First-principles data

PET-OMAD-S (machine-learned potential) predicts that Ni3PtSi4 (Cmc21, #36) (under uniaxial strain of -0.8% in the [010] direction) has an E_strain of 0.368 meV per atom and a uniaxial stress (+ tensile, − compressive) of -1.146 GPa.
PET-OMAD-S (machine-learned potential) gives CGe4Si5 (R3m, #160) (under uniaxial strain of +1% in the [1-100] direction) an E_strain of 0.762 meV per atom and a uniaxial stress (+ tensile, − compressive) of 1.242 GPa.
DFT-PBEsol predicts that Zn2SnSiO6 (R3) (-1.2% biaxial strain in the (0001) plane) has an E_strain of 4.275 meV per atom and a ⟨σ∥⟩ (tension positive) of -5.339 GPa.
GFN1-xTB (tight binding) predicts that In2PAs (P-4m2) (-1.2% biaxial strain in the (001) plane) has an E_strain of 1.581 meV per atom and a ⟨σ∥⟩ (tension positive) of -0.759 GPa.
PET-OMAD-S+D3(BJ) (machine-learned potential) gives ordered InP0.25As0.75 (Cmm2, #35) (under biaxial strain of +2.4% in the (100) plane) an E_strain of 10.45 meV per atom and a ⟨σ∥⟩ (tension positive) of 2.585 GPa.
DFT-PBEsol predicts that CaCdC2O6 (R-3) (+1% biaxial strain in the (10-10) plane) has an E_strain of 0.659 meV per atom and a ⟨σ∥⟩ (tension positive) of 1.145 GPa.
Stillinger-Weber (force field) predicts that a sheet of MoSeTe (+3.6% biaxial strain in its plane) has an E_strain of 30.25 meV per atom and an average in-plane stress (tensile positive) of 3.643 N/m.
PET-MAD-S 1.6 (machine-learned potential) predicts that Pb3STe2 (I4/mmm) (+2.4% uniaxial strain along [001], other dimensions held) has an E_strain of 5.309 meV per atom and a uniaxial stress (+ tensile, − compressive) of 2.060 GPa.
DFT-PBEsol gives cubic Br6K2Sn (under biaxial strain of +0.75% in the (001) plane) an E_strain of 0.137 meV per atom and a ⟨σ∥⟩ (tension positive) of 0.130 GPa.
PBE+D3(BJ) gives BeCl2 (P-3m1, #164) (under uniaxial strain of +1.6% in the [1-100] direction, other dimensions fixed) an E_strain of 1.445 meV per atom and a uniaxial stress (+ tensile, − compressive) of 1.605 GPa.
PET-OMat-S (machine-learned potential) predicts that hexagonal LiO (P63/mmc, #194) (ε_biax = +1.5% in the (0001) plane, all other strains zero) has an E_strain of 2.486 meV per atom and a ⟨σ∥⟩ (tension positive) of 3.119 GPa.
DFT (LDA) predicts that 1T-HfS2 (P-3m1) (+1% uniaxial strain along [11-20]) has an E_strain of 0.739 meV per atom and a uniaxial stress (+ tensile, − compressive) of 1.423 GPa.
CHGNet 0.3.0 (machine-learned potential) predicts that CdLi2P2Zn (P-4m2, #115) (under uniaxial strain of +2% in the [100] direction, other dimensions fixed) has an E_strain of 1.568 meV per atom and a uniaxial stress (+ tensile, − compressive) of 1.377 GPa.
PET-OMat-S (machine-learned potential) predicts that hexagonal La2O3 (P-3m1) (+0.75% biaxial strain in the (10-10) plane) has an E_strain of 0.568 meV per atom and a ⟨σ∥⟩ (tension positive) of 0.723 GPa.
MEAM (force field) predicts that hexagonal close-packed Ir (under biaxial strain of -3% in the (11-20) plane) has an E_strain of 63.06 meV per atom and a ⟨σ∥⟩ (tension positive) of -23.40 GPa.
GFN1-xTB (tight binding) predicts that SSe6TeZr4 (P3m1, #156) (ε_biax = +1% in the (0001) plane, all other strains zero) (remark: doubtful: it relaxed to a cell whose proportions differ from the given one's by over 8%) has an E_strain of 1.667 meV per atom and a ⟨σ∥⟩ (tension positive) of 1.061 GPa.
PET-OMat-S (machine-learned potential) predicts that NbW2Mo (Pmmm) (+1.12% shear strain between [100] and [001]) has an E_strain of 0.498 meV per atom and a σ_shear of 0.896 GPa.
MACE-MPA-0 (machine-learned potential) predicts that C4HfTa2W (R3m, #160) (under biaxial strain of -3% in the (0001) plane) has an E_strain of 40.84 meV per atom and a ⟨σ∥⟩ (tension positive) of -20.07 GPa.
DFT (r2SCAN) gives Al7Ni (I4/mmm, #139) (under biaxial strain of +3.6% in the (001) plane) (remark: doubtful) an E_strain of 27.68 meV per atom.
DFT-PBE gives Cd5HgSe8Zn2 (P3m1, #156) (under uniaxial strain of +2% in the [0001] direction) an E_strain of 2.153 meV per atom and a uniaxial stress (+ tensile, − compressive) of 1.315 GPa.
DFT-PBE predicts that ordered Ge0.125Si0.875 (P-43m, #215) (under biaxial strain of -3.6% in the (001) plane) has an E_strain of 29.25 meV per atom and a ⟨σ∥⟩ (tension positive) of -6.494 GPa.
PET-MAD-S 1.6 (machine-learned potential) gives HfMoN2 (P-6m2, #187) (under biaxial strain of +2% in the (0001) plane) an E_strain of 14.10 meV per atom and a ⟨σ∥⟩ (tension positive) of 10.32 GPa.
SevenNet-l3i5 (machine-learned potential) gives hexagonal Na3Sb (P63/mmc) (+2.4% biaxial strain in the (11-20) plane, other dimensions held) an E_strain of 4.536 meV per atom and a ⟨σ∥⟩ (tension positive) of 0.955 GPa.
PET-OMat-S (machine-learned potential) gives AlGa3N2P2 (P3m1) (+1.6% biaxial strain in the (0001) plane) an E_strain of 4.989 meV per atom and a ⟨σ∥⟩ (tension positive) of 3.044 GPa.
PET-MAD-S 1.6+D3(BJ) (machine-learned potential) predicts that O6SnSr2Ti (Fm-3m, #225) (under biaxial strain of +0.5% in the (110) plane) has an E_strain of 0.699 meV per atom and a ⟨σ∥⟩ (tension positive) of 1.747 GPa.
PET-MAD-S 1.6 (machine-learned potential) gives Ag2AlInTe4 (I-4, #82) (under biaxial strain of +1.6% in the (001) plane) an E_strain of 2.030 meV per atom and a ⟨σ∥⟩ (tension positive) of 0.625 GPa.
SevenNet-l3i5 (machine-learned potential) predicts that LaLuO2S (P3m1) (-0.75% biaxial strain in the (0001) plane) has an E_strain of 1.210 meV per atom and a ⟨σ∥⟩ (tension positive) of -1.216 GPa.
r2SCAN+rVV10 predicts that LaCrGe3 (P63/mmc) (-3% biaxial strain in the (0001) plane) (remark: doubtful) has an E_strain of 30.07 meV per atom and a ⟨σ∥⟩ (tension positive) of -8.869 GPa.
DFT-PBEsol gives AsGaInN (Pmm2, #25) (ε_biax = -3% in the (100) plane, all other strains zero) (remark: doubtful) an E_strain of 24.59 meV per atom.
PET-OMat-S (machine-learned potential) predicts that Li4AgInSn2 (R-3m) (+1.5% uniaxial strain along [11-20], other dimensions held) has an E_strain of 0.897 meV per atom and a uniaxial stress (+ tensile, − compressive) of 1.020 GPa.
AM05 gives alpha-quartz SiO2 (P3221) (+3% uniaxial strain along [1-100]) an E_strain of 2.405 meV per atom and a uniaxial stress (+ tensile, − compressive) of 2.434 GPa.
DFT-PBE gives LuRbSe2 (R-3m, #166) (strained +6.75% in shear between [11-20] and [1-100]) an E_strain of 11.44 meV per atom and a σ_shear of 1.809 GPa.